Calculated properties

hexagonal Ag1 Au1 (P63/mmc, No. 194); PBEsol; near-Fermi-level density of states (DOS, window half-width ≈ 0.2 eV): 0.288 states/eV per atom; average vF: 8.051 10⁵ m/s
CoCu (P-6m2); MACE-MPA-0 (machine-learned potential); G_Hill: 59.21 GPa; Young's modulus E in the Hill approximation: 158.4 GPa; elastic constant C11: 278.4 GPa; elastic constant C12: 175.1 GPa; elastic constant C13: 74.30 GPa; elastic constant C33: 273.0 GPa